Computed values

Q: What does ωB97M-V/SMD//B3LYP-D4 give for the wet-etch step in which aqueous H2O2 breaks the Y-O bond of the Y2O3 cluster model Y(OH)2(H2O)-OY(OH)2(H2O) while keeping its own O-O bond (3 further explicit waters, etchant at 1 mol/L, a path on which the metal first binds the new group) (remark: this method missed its lab check; includes the metal's uptake of water; the metal may hold too few waters; forms with a further bridge, which can be much lower, were left out)?
A: The free energy of the pre-reaction complex with respect to the isolated reactants at 25 °C is -51.6 kJ mol⁻¹, the ΔG_TS1 relative to the sum of the isolated reactants (Y–O bond making, T = 25 °C) is -40.5 kJ mol⁻¹, the free energy of intermediate 1 (bond not yet cleaved, new ligand other than water bound to the metal) at 25 °C with respect to the separated reactants is -40.5 kJ mol⁻¹, the free energy at 25 °C of the second activated complex (2 hydrogen transfers) relative to the sum of the individual reactant free energies is -26.5 kJ mol⁻¹, the G_rel of intermediate 2 after coordination of a new non-water ligand to the metal and before bond cleavage (25 °C, reference: separated reactants) is -75.2 kJ mol⁻¹ and the G_rel of the 3rd TS (Y-O bond-breaking step, T = 25 °C, zero at isolated reactants) is -23.5 kJ mol⁻¹.

Task: estimate the PBE0-D3(BJ)/SMD//B3LYP-D4 result for the breaking of the Si-N bond of the SiN_x model cluster Si(NH2)(OH)2-NHSiH3 by the HF/H3O⁺ pair in water (3 further explicit waters, etchant at 1 mol/L, its parts already together, associative path) (remark: this method missed its lab check).
Answer: free energy of the pre-reaction complex with respect to the isolated reactants at 25 °C -23.6 kJ mol⁻¹, ΔG_TS1 relative to the sum of the isolated reactants (Si–F bond making, T = 25 °C) -5.1 kJ mol⁻¹, free-energy difference at 25 °C (first intermediate, an adduct, minus separated reactants) -52.6 kJ mol⁻¹, G(TS2) − G(separated reactants) for H transfer at 25 °C -49.3 kJ mol⁻¹, Gibbs free energy of the second intermediate (adduct) relative to the separated reactants at 25 °C -69.0 kJ mol⁻¹ and Gibbs energy ΔG of the post-reactive complex relative to the reactants at infinite separation (25 °C) -109.4 kJ mol⁻¹

Task: estimate the ωB97M-V/C-PCM//B3LYP-D4 result for the aqueous cleavage of the Ge-Si bond of GeH(OH)2-SiH3 (a cluster model of SiGe) by F⁻ (3 further explicit waters, etchant at 1 mol/L, associative path) (remark: this method missed its lab check).
Answer: free energy of the pre-reaction complex with respect to the isolated reactants at 25 °C 18.6 kJ mol⁻¹, ΔG_TS1 relative to the sum of the isolated reactants (Ge–F bond making, T = 25 °C) 37.1 kJ mol⁻¹, free-energy difference at 25 °C (first intermediate, an adduct, minus separated reactants) 24.2 kJ mol⁻¹, G(TS2) − G(separated reactants) for the Ge–Si bond-breaking step at 25 °C 119.0 kJ mol⁻¹, Gibbs free energy change at 25 °C from the separated reactants to the second intermediate, with the bond broken and a new group bonded to the central atom 113.7 kJ mol⁻¹ and Gibbs free energy of TS3 (H transfer) relative to the separated reactants at 25 °C 121.0 kJ mol⁻¹

Task: estimate the PBE0-D3(BJ)/SMD//B3LYP-D4 result for H3PO4-mediated Ga–Sb bond scission in the GaSb model cluster Ga(OH)2(H2O)-SbH2 in water (3 further explicit waters, etchant at 1 mol/L, a path on which the metal first binds the new group) (remark: this method missed its lab check; includes the metal's uptake of water; the metal may hold too few waters).
Answer: free energy of the pre-reaction complex with respect to the isolated reactants at 25 °C -32.5 kJ mol⁻¹, ΔG_TS1 relative to the sum of the isolated reactants (Ga–O bond making, T = 25 °C) 5.1 kJ mol⁻¹, free energy of intermediate 1 (bond not yet cleaved, new ligand other than water bound to the metal) at 25 °C with respect to the separated reactants -37.6 kJ mol⁻¹, free energy at 25 °C of the second activated complex (2 hydrogen transfers) relative to the sum of the individual reactant free energies 45.2 kJ mol⁻¹, G_rel of intermediate 2 after coordination of a new non-water ligand to the metal and before bond cleavage (25 °C, reference: separated reactants) 19.0 kJ mol⁻¹ and G_rel of the 3rd TS (Ga-Sb bond-breaking step, T = 25 °C, zero at isolated reactants) 40.0 kJ mol⁻¹